First-principles data

DFT (PBEsol) run on InAlN2 (P3m1) finished: lattice constant a = 3.307 Å, lattice constant c = 5.449 Å, density = 5.463 g/cm³, mean distance to the nearest neighbour = 1.953 Å, shortest distance from Al to its first shell of neighbours = 1.866 Å, longest distance from Al to its first shell of neighbours = 1.985 Å
r2SCAN meta-GGA run on RbK2I3 (rubidium potassium iodide) (#164) finished: lattice constant a = 5.084 Å, lattice constant c = 12.48 Å, density = 3.236 g/cm³, mean distance to the nearest neighbour = 3.579 Å
r2SCAN+D3(BJ) run on yttrium oxide bromide (YOBr) (#166) finished: lattice constant a = 3.819 Å, lattice constant c = 29.71 Å, density = 4.908 g/cm³, mean distance to the nearest neighbour = 2.485 Å, mean distance from Br to its 3 nearest neighbours = 2.923 Å
r2SCAN meta-GGA run on Zr2FePd (P4/mmm) finished: lattice constant a = 3.271 Å, lattice constant c = 6.574 Å, density = 8.137 g/cm³, mean distance to the nearest neighbour = 2.810 Å, mean distance from Zr to its 13 nearest neighbours = 2.991 Å
HSE06 hybrid DFT run on ordered PbS0.2Se0.4Te0.4 (#107) finished: lattice constant a = 4.443 Å, lattice constant c = 31.87 Å, density = 7.817 g/cm³, mean distance to the nearest neighbour = 2.966 Å
r2SCAN meta-GGA run on intermetallic VMnIrNi (#47) (remark: doubtful) finished: lattice constant a = 3.653 Å, lattice constant b = 3.672 Å, lattice constant c = 3.808 Å, density = 11.60 g/cm³, mean distance to the nearest neighbour = 2.590 Å, shortest distance from Ir to its first shell of neighbours = 2.590 Å
HSE06+D3 run on YSeI (#59), biaxially strained by -3% in the (001) plane finished: lattice constant a = 4.099 Å, lattice constant b = 5.444 Å, lattice constant c = 9.574 Å, density = 4.583 g/cm³, mean distance to the nearest neighbour = 2.844 Å, shortest distance from I to its first shell of neighbours = 3.011 Å
r2SCAN meta-GGA run on Ga2Al2N3As (P3m1), at 20 GPa finished: lattice constant a = 3.177 Å, lattice constant c = 10.83 Å, density = 5.444 g/cm³, mean distance to the nearest neighbour = 1.932 Å, shortest distance from Al to its first shell of neighbours = 1.853 Å, longest distance from Al to its first shell of neighbours = 1.895 Å
HSE06+D3 run on SiSSe (#46), biaxially strained by -1% in the (010) plane finished: lattice constant a = 5.624 Å, lattice constant b = 10.54 Å, lattice constant c = 5.671 Å, density = 2.749 g/cm³, mean distance to the nearest neighbour = 2.173 Å, shortest distance from Se to its first shell of neighbours = 2.264 Å; vs experiment: unstrained SiSSe (phase not stated): density 2.63 g/cm³ (orthorhombic, shock-synthesised)
r2SCAN meta-GGA run on tantalum mononitride (TaN) (#189) finished: lattice constant a = 5.201 Å, lattice constant c = 2.909 Å, density = 14.25 g/cm³, mean distance to the nearest neighbour = 2.082 Å; vs experiment: a = 5.191, c = 2.906 Å (ε, hexagonal), density 13800 kg/m³, or 13.8 g/cm³ (ε, hexagonal)
DFT (PBEsol) run on CaMg2La (Fm-3m) finished: lattice constant a = 7.837 Å, density = 3.140 g/cm³, mean distance to the nearest neighbour = 3.394 Å
r2SCAN meta-GGA run on Cs2SeCl4Br2 (#139), biaxially strained by -1.5% in the (001) plane finished: lattice constant a = 7.456 Å, lattice constant c = 10.46 Å, density = 3.693 g/cm³, mean distance to the nearest neighbour = 2.750 Å, shortest distance from Cl to its first shell of neighbours = 2.426 Å, longest distance from Cl to its first shell of neighbours = 2.426 Å
r2SCAN meta-GGA run on ordered Zr1.5Ti0.5N (#38) finished: lattice constant a = 3.237 Å, lattice constant b = 7.665 Å, lattice constant c = 7.333 Å, density = 6.381 g/cm³, mean distance to the nearest neighbour = 2.183 Å
r2SCAN meta-GGA run on GaInSSe2 (#9), biaxially strained by -1% in the (010) plane finished: lattice constant a = 6.840 Å, lattice constant b = 11.89 Å, lattice constant c = 6.822 Å, density = 4.763 g/cm³, mean distance to the nearest neighbour = 2.343 Å, shortest distance from Ga to its first shell of neighbours = 2.210 Å
r2SCAN meta-GGA run on ZnHg6S2Se5 (#160) finished: lattice constant a = 4.260 Å, lattice constant c = 73.53 Å, density = 7.449 g/cm³, mean distance to the nearest neighbour = 2.578 Å, shortest distance from Zn to its first shell of neighbours = 2.448 Å, longest distance from Zn to its first shell of neighbours = 2.551 Å
DFT (PBEsol) run on Ta5W (P-1) finished: lattice constant a = 3.236 Å, lattice constant b = 5.415 Å, lattice constant c = 6.532 Å, density = 17.44 g/cm³, mean distance to the nearest neighbour = 2.786 Å, mean distance from W to its 8 nearest neighbours = 2.783 Å
r2SCAN meta-GGA run on intermetallic Co4Ni (#71), biaxially strained by -1.2% in the (100) plane finished: lattice constant a = 2.490 Å, lattice constant b = 3.464 Å, lattice constant c = 12.24 Å, density = 9.262 g/cm³, mean distance to the nearest neighbour = 2.438 Å, shortest distance from Ni to its first shell of neighbours = 2.445 Å
r2SCAN meta-GGA run on ordered Mg0.75Zn0.25O (#187), +1% uniaxial deformation along [11-20] finished: lattice constant a = 3.469 Å, lattice constant c = 8.428 Å, density = 3.794 g/cm³, mean distance to the nearest neighbour = 2.010 Å, shortest distance from O to its first shell of neighbours = 2.010 Å, longest distance from O to its first shell of neighbours = 2.137 Å
r2SCAN meta-GGA run on Hf2TiN3 (hafnium titanium nitride) (#71) finished: lattice constant a = 3.150 Å, lattice constant b = 4.444 Å, lattice constant c = 9.424 Å, density = 11.25 g/cm³, mean distance to the nearest neighbour = 2.211 Å
HSE06 hybrid DFT run on KCdP (potassium cadmium phosphide) (#194) finished: lattice constant a = 4.402 Å, lattice constant c = 10.09 Å, density = 3.580 g/cm³, mean distance to the nearest neighbour = 2.888 Å
r2SCAN meta-GGA run on B3P2Sb (#156) finished: lattice constant a = 3.383 Å, lattice constant c = 8.321 Å, density = 4.353 g/cm³, mean distance to the nearest neighbour = 1.994 Å, shortest distance from Sb to its first shell of neighbours = 2.150 Å, longest distance from Sb to its first shell of neighbours = 2.296 Å
r2SCAN meta-GGA run on intermetallic Y2ZnGa (#71) finished: lattice constant a = 5.034 Å, lattice constant b = 5.039 Å, lattice constant c = 7.132 Å, density = 5.744 g/cm³, mean distance to the nearest neighbour = 3.085 Å, mean distance from Ga to its 8 nearest neighbours = 3.086 Å
r2SCAN meta-GGA run on intermetallic MgNb2Ir3 (#123) finished: lattice constant a = 2.952 Å, lattice constant c = 10.77 Å, density = 13.92 g/cm³, mean distance to the nearest neighbour = 2.728 Å
r2SCAN meta-GGA run on Sc3InN4 (I4/mmm), -2% uniaxial strain along [001] finished: lattice constant a = 4.572 Å, lattice constant c = 8.941 Å, density = 5.433 g/cm³, mean distance to the nearest neighbour = 2.216 Å, shortest distance from Sc to its first shell of neighbours = 2.168 Å, longest distance from Sc to its first shell of neighbours = 2.287 Å